atomic sulfur incorporated interstitially just below the Sc-terminated (010) facet of ScSi (axes c < a < b, 1.7×10¹⁴ S atoms/cm², most stable site 2.15–4.3 Å deep) was studied in rev-vdW-DF2 (remark: metastable, as a structure with a displaced host atom lies over 1 eV lower), where its height of the sulfur atom over the uppermost atoms of the pristine surface equals -3.33 Å, its distance between S and the closest Sc atom equals 2.35 Å, its distance between S and the closest Si atom equals 2.43 Å and its q_Bader(S) equals -1.42 e. Within rev-vdW-DF2, the transition state for diffusion of S into the Si-terminated NiSi2(111) surface (2.0 S atoms/nm², between its most stable site up to 2.58 Å deep and that 2.58 to 5.16 Å deep) (remark: a whole plane shifted sideways, so it may depend on the slab's size) is found to have a height of the sulfur atom over the uppermost atoms of the pristine surface of -3.66 Å, a distance between S and the closest Ni atom of 2.08 Å, a distance between S and the closest Si atom of 2.10 Å and a q_Bader(S) of -1.25 e. Within rev-vdW-DF2, interstitial sulfur just below the Si/Ti-terminated (210) surface of TiSi (axes b < c < a, 1.0 S atoms/nm², most stable site 2.15 to 4.3 Å deep) (remark: metastable, as a structure with a displaced host atom lies over 1 eV lower) is found to have a height of the sulfur atom over the uppermost atoms of the pristine surface of -4.00 Å, a distance between S and the closest Ti atom of 2.24 Å, a distance between S and the closest Si atom of 2.43 Å and a q_Bader(S) of -1.41 e. the transition state for diffusion of S into the Si/Ti-terminated C54-TiSi2(131) surface (axes a < b < c, 1.4 S atoms/nm², between its most stable site on the surface and that 2.15 to 4.3 Å deep) was studied in rev-vdW-DF2 (remark: the saddle leads to a state with a displaced host atom), where its height of the sulfur atom over the uppermost atoms of the pristine surface equals -2.92 Å, its distance between S and the closest Si atom equals 2.20 Å, its distance between S and the closest Ti atom equals 2.47 Å and its q_Bader(S) equals -1.22 e.